Relaxed structures from a DFT study of these cases:
- an O vacancy with added H near the interface of amorphous HfO2 on amorphous InGaZnO4
- an O vacancy near the interface of amorphous HfO2 on amorphous InGaZnO4

They can include metastable forms and reference structures, such as a clean host or a free molecule. Learned potentials proposed many of the starting structures, and made any amorphous part.

A periodic cell (Ga20Hf40In20O160Zn20), relaxed in r2SCAN:
260
Lattice="11 0 0 0 11 0 0 0 26.3517" pbc="T T T"
O 7.895 1.026 0.045
O 6.084 8.355 0.09
In 1.75 9.27 0.252
O 5.207 0.047 0.445
O 4.385 5.692 0.423
Ga 0.846 4.338 0.719
O 3.473 8.24 0.675
O 10.304 5.538 0.77
In 9.526 2.134 0.935
Zn 5.26 1.998 1.021
O 0.243 7.897 1.106
O 7.621 9.77 1.518
Zn 6.989 7.502 1.627
O 7.197 5.427 1.69
In 4.858 9.561 1.842
O 0.754 10.265 1.826
In 1.882 1.029 1.915
O 1.835 5.394 1.948
In 9.698 9.552 1.863
O 0.784 2.856 1.991
Zn 7.296 0.586 2.086
O 3.664 2.137 2.171
Ga 9.019 5.504 2.199
In 3.684 6.572 2.248
O 6.682 2.416 2.336
O 8.814 7.459 2.275
Ga 0.705 6.796 2.519
O 9.296 0.79 2.622
O 9.242 3.649 2.642
O 5.388 7.755 2.809
O 3.208 10.449 2.814
Zn 2.916 3.755 2.857
Zn 6.254 4.196 2.949
O 2.031 7.846 3.16
O 4.515 4.824 3.376
O 5.846 10.875 3.383
O 10.465 5.929 3.601
Ga 1.605 9.639 3.565
Zn 4.227 0.947 3.717
In 0.113 3.845 3.81
Zn 8.169 2.478 3.902
O 10.383 9.283 3.918
O 1.231 0.645 4.065
In 9.141 7.61 4.512
In 10.207 0.377 4.596
O 2.006 4.052 4.573
O 7.657 6.027 4.563
In 5.826 7.246 4.822
Ga 6.853 10.424 4.829
O 3.72 6.752 4.901
O 6.757 3.341 5.011
O 7.344 8.709 4.969
O 8.178 0.734 5.205
O 10.193 2.62 5.188
O 3.745 1.787 5.377
O 2.092 9.489 5.401
In 3.796 4.681 5.471
Ga 7.268 4.854 5.939
Ga 3.007 8.019 5.974
In 2.035 0.658 6.086
Zn 5.447 2.178 6.08
O 5.98 0.119 6.305
O 5.63 5.617 6.389
O 9.936 7.56 6.465
O 10.979 10.788 6.504
O 4.746 8.476 6.65
Zn 0.402 8.857 6.744
Ga 10.649 3.049 6.932
Ga 7.79 1.015 7.079
O 0.103 4.79 7.286
O 1.827 7.455 7.259
O 8.381 4.918 7.403
Ga 4.883 10.153 7.425
Zn 1.822 5.599 7.546
Ga 9.801 6.115 7.546
O 1.031 1.952 7.641
O 3.288 4.378 7.557
O 6.504 2.26 7.706
O 3.161 10.744 7.709
O 9.226 2.191 7.786
Zn 5.334 6.971 7.807
O 8.502 10.648 8.094
In 10.453 0.439 8.495
O 7.011 7.325 8.675
O 0.676 9.574 8.833
In 7.829 3.492 8.958
O 5.737 10.412 9.013
Zn 2.187 2.236 9.119
Ga 4.386 4.453 9.113
In 7.546 9.206 9.21
O 4.196 6.357 9.284
O 10.288 6.679 9.291
Ga 2.464 9.995 9.28
Zn 5.575 1.346 9.403
O 4.045 2.663 9.59
O 6.15 4.585 9.758
Ga 10.933 8.334 9.996
O 3.712 8.894 10.085
O 2.284 0.481 10.308
O 7.198 1.994 10.327
O 10.151 1.085 10.489
O 9.187 3.971 10.5
O 9.335 9.125 10.531
In 6.376 6.56 10.552
Ga 9.605 5.726 10.744
Ga 3.206 7.159 10.715
O 1.571 2.748 10.978
O 1.402 7.846 11.035
O 6.574 8.843 11.136
In 8.302 0.483 11.221
O 2.922 5.304 11.25
Ga 4.964 9.834 11.209
O 5.204 0.654 11.398
Zn 0.748 0.704 11.55
O 8.208 6.543 11.536
In 3.513 1.831 11.632
Ga 1.473 4.351 11.752
Zn 6.343 2.783 11.943
O 10.947 5.318 11.938
O 4.85 6.714 12.051
In 9.646 3.062 12.351
In 8.522 8.47 12.428
O 4.672 3.441 12.522
O 0.535 10.069 12.582
Ga 4.077 5.163 12.768
O 4.175 9.326 12.812
O 7.846 2.077 12.936
Ga 1.07 8.375 12.916
O 8.451 10.581 13.051
O 10.932 1.7 13.293
O 10.36 7.609 13.344
O 2.749 1.037 13.409
O 1.96 6.797 13.475
Zn 5.458 8.016 13.465
O 1.552 4.036 13.597
Zn 10.367 10.79 13.879
Hf 0.084 5.804 14.029
O 7.234 8.355 14.014
O 9.746 4.266 14.054
Zn 3.222 10.291 14.148
O 6.799 4.28 14.386
O 7.304 5.664 14.371
Hf 1.579 2.217 14.494
O 4.022 5.384 14.623
Hf 7.611 0.927 14.71
O 1.79 8.902 14.841
O 5.829 2.203 15.303
Hf 2.827 7.157 15.332
Zn 8.139 7.399 15.281
O 4.692 7.91 15.294
O 9.231 10.968 15.457
O 9.654 6.259 15.634
O 0.895 0.392 15.656
O 8.62 2.377 15.745
O 3.294 2.628 15.747
Hf 5.114 4.068 15.683
Hf 8.5 4.435 15.665
O 1.258 5.823 15.788
O 6.38 10.807 15.87
O 3.822 10.422 16.025
O 0.645 2.864 16.249
Hf 4.717 1.101 16.638
Hf 10.219 1.331 16.63
Hf 5.541 9.133 16.637
Hf 1.16 9.665 16.793
O 6.747 4.953 16.882
O 7.389 8.14 16.943
O 2.448 7.997 17.184
O 10.632 8.178 17.172
Hf 10.976 6.16 17.311
O 9.739 4.514 17.419
Hf 2.204 3.313 17.519
O 4.277 4.152 17.547
O 10.46 10.639 17.83
O 4.979 7.556 17.99
O 5.973 1.605 18.122
O 3.444 1.847 18.234
Hf 8.963 8.875 18.212
Hf 6.515 6.371 18.301
O 9.428 1.961 18.382
O 1.587 5.077 18.38
O 5.029 10.102 18.441
O 2.161 10.333 18.352
O 7.921 10.501 18.665
O 1.066 2.353 18.909
Hf 3.433 8.632 19.036
O 8.135 7.205 19.19
Hf 5.148 3.191 19.253
Hf 10.171 3.663 19.297
O 10.533 6.101 19.331
Hf 9.646 0.421 19.733
O 5.707 5.257 19.678
Hf 6.329 0.323 19.827
Hf 2.514 0.831 19.788
O 1.614 7.872 19.767
O 9.924 9.127 19.975
O 8.611 4.615 20.195
O 6.811 2.523 20.257
Hf 1.355 5.886 20.328
O 4.55 1.332 20.43
O 0.521 0.201 20.638
O 4.216 7.602 20.642
O 3.022 9.983 20.643
O 9.728 2.241 20.827
O 4.007 3.834 20.788
O 0.436 4.15 20.886
Hf 9.216 6.467 20.91
O 8.097 0.235 21.039
Hf 0.701 9.162 21.13
O 6.004 9.873 21.422
O 2.278 1.974 21.51
Hf 4.623 5.717 21.601
O 0.09 7.007 21.716
Hf 7.689 3.535 21.754
O 8 7.745 21.866
Hf 0.404 2.284 21.977
O 2.513 5.948 21.961
O 6.52 5.193 22.17
Hf 4.191 9.206 22.268
Hf 4.15 2.344 22.372
Hf 7.924 9.716 22.402
O 2.068 8.681 22.604
O 10.107 9.53 22.584
O 8.921 5.339 22.687
O 4.064 0.211 22.85
O 6.218 2.48 22.891
O 5.093 7.336 23.059
O 4.159 4.299 23.215
O 8.803 2.788 23.322
O 0.596 0.805 23.486
Hf 7.209 6.665 23.518
Hf 1.53 6.941 23.455
O 0.475 3.407 23.605
O 8.514 0.029 24.026
O 7.21 8.718 24.076
O 3.297 2.113 24.331
Hf 9.687 4.386 24.409
Hf 10.398 10.397 24.426
O 0.081 6.004 24.549
O 3.989 9.23 24.493
O 6.129 0.302 24.55
Hf 7.327 1.978 24.585
O 2.949 6.33 24.69
Hf 4.137 0.211 24.882
O 5.9 5.803 24.874
O 0.613 8.601 24.893
Hf 1.215 2.017 25.054
O 8.542 6.306 25.072
Hf 3.982 4.324 25.193
Hf 4.597 7.388 25.34
O 8.196 3.615 25.616
O 5.553 3.058 25.754
Hf 10.156 7.252 25.85
Hf 7.257 10.001 25.78
O 10.721 3.268 25.944
O 9.283 9.197 25.899
O 10.8 0.746 25.953
O 2.236 3.684 26.014
O 2.388 0.351 26.1
Zn 6.763 4.763 26.294
